Computed values

With BLYP, we obtain for a cubic Cs<sub>2</sub>KIrF<sub>6</sub>(110) slab in Fm-3m, #225 (12.8 Å thick) an electron affinity of 1.75 eV.

With DFT (PBEsol), we obtain for the (110) surface of HfNiGe in F-43m (12.3 Å film) an electron affinity of 4.08 eV.

Calculations on a monoclinic HgZnS<sub>2</sub>(010) slab in Cm, #8 (7.9 Å thick) with DFT (r2SCAN) yield an electron affinity of 4.36 eV.

With DFT (r2SCAN), we obtain for the (100) surface of Na2TlPS4 in I-42m (14.1 Å film) an electron affinity of 3.12 eV.

Calculations on the (010) face of monoclinic aluminum niobate (AlNbO<sub>4</sub>) in C2/c, #15 (10.1 Å thick) with DFT (r2SCAN) yield an electron affinity of 3.98 eV.

Calculations on a 2D form of In<sub>2</sub>Po<sub>5</sub> with BEEF-vdW yield an electron affinity of 3.96 eV.

Calculations on a rhombohedral KScSe<sub>2</sub>(11-20) slab in R-3m, #166 (7.9 Å thick) with hybrid DFT (HSE06) yield an electron affinity of 2.34 eV.

With DFT (PBEsol), we obtain for the (100) surface of CsAgCl2 in P4/nmm (12.4 Å film) an electron affinity of 2.91 eV.

Calculations on the (100) surface plane of KAuCl2 in C2/m (8.1 Å thick) with DFT (PBEsol) yield an electron affinity of 2.68 eV.

With DFT (PBEsol), we obtain for a monoclinic InGaAlP<sub>3</sub>(010) slab in Cc, #9 (5.9 Å thick) an electron affinity of 4.71 eV.

With DFT (r2SCAN), we obtain for the (10-11) face of trigonal cesium nonachlorodibismuthate (Cs<sub>3</sub>Bi<sub>2</sub>Cl<sub>9</sub>) in P321, #150 (10.8 Å thick) an electron affinity of 3.08 eV.

Calculations on a 2D form of rhombohedral BiSbSe<sub>2</sub>Te in R3m, #160 (2L) with PBEsol+D3 (remark: doubtful) yield an electron affinity of 4.61 eV.

Calculations on the (100) face of orthorhombic zinc diphosphide (ZnP<sub>2</sub>) in Pna2<sub>1</sub>, #33 (9.2 Å thick) with DFT (r2SCAN) yield an electron affinity of 3.60 eV.

With BEEF-vdW, we obtain for a (101) film of PtTe (about 14 Å thick, with Se for the outermost Te) an electron affinity of 5.27 eV.

With hybrid DFT (HSE06), we obtain for the (100) face of monoclinic disodium cyanamide (Na<sub>2</sub>CN<sub>2</sub>) in C2/m, #12 (9.5 Å thick) an electron affinity of 1.41 eV.

With vdW-DF2, we obtain for a trigonal CaZn<sub>2</sub>P<sub>2</sub>(10-11) slab in P-3m1, #164 (12.3 Å thick) an electron affinity of 4.00 eV.

Calculations on a monoclinic Ba<sub>2</sub>SrWO<sub>6</sub>(010) slab in C2/m, #12 (12.0 Å thick) with DFT (r2SCAN) yield an electron affinity of 1.85 eV.

Calculations on the (001) face of orthorhombic sodium monophosphide (NaP) in P2<sub>1</sub>2<sub>1</sub>2<sub>1</sub>, #19 (15.1 Å thick) with DFT (PBEsol) yield an electron affinity of 1.52 eV.

Calculations on the (11-20) surface of YAuSi in P63mc (4.3 Å film) with hybrid DFT (HSE06) yield an electron affinity of 3.59 eV.

With hybrid DFT (HSE06), we obtain for the (100) face of orthorhombic copper(II) tantalate (CuTa<sub>2</sub>O<sub>6</sub>) in Imm2, #44 (11.3 Å thick) an electron affinity of 5.01 eV.

With HSE12, we obtain for an orthorhombic CaAgSb(010) slab in Pnma, #62 (9.1 Å thick) an electron affinity of 2.92 eV.

With hybrid DFT (HSE06), we obtain for a stannite Cu<sub>2</sub>HgSiTe<sub>4</sub>(100) slab in I-42m, #121 (9.1 Å thick) an electron affinity of 4.74 eV.

Calculations on the (101) surface of TlSe-type KInS2 in I4/mcm (12.6 Å film) with DFT (PBEsol) yield an electron affinity of 2.51 eV.

Calculations on the (001) surface of Rh2MoO6 in P42/mnm (13.5 Å film) with hybrid DFT (HSE06) (remark: doubtful) yield an electron affinity of 3.70 eV.

With MS1, we obtain for a neutral Mn-on-Ca antisite (Mn<sub>Ca</sub>) in a sheet of Ca<sub>2</sub>MnBr<sub>6</sub> (supercell of 27 atoms) an electron affinity of 3.49 eV.

With DFT (PBEsol), we obtain for a stannite copper cadmium germanium sulfide(100) slab (5.5 Å thick) an electron affinity of 4.63 eV.

Calculations on the (100) surface of perovskite LuGaO3 in Pnma (11.0 Å film) with HISS yield an electron affinity of 2.87 eV.

With DFT (PBEsol), we obtain for a rhombohedral MgHg<sub>2</sub>ZnS<sub>4</sub>(11-20) slab in R3m, #160 (10.1 Å thick) an electron affinity of 4.46 eV.

With hybrid DFT (HSE06), we obtain for the (100) surface of Ba4Bi2O in I4mm (10.4 Å film) an electron affinity of 1.83 eV.

Calculations on a sheet of Hf2SnSSe5 in Cm (2 layers) with DFT-LDA yield an electron affinity of 5.92 eV.

Calculations on a 2D form of monoclinic copper germanate (CuGeO<sub>3</sub>) in C2/m, #12 (2L) with DFT (r2SCAN) (remark: not the ground state) yield an electron affinity of 5.66 eV.

With vdW-DF-cx, we obtain for a sheet of Hf3ZrTiSe10 an electron affinity of 5.40 eV.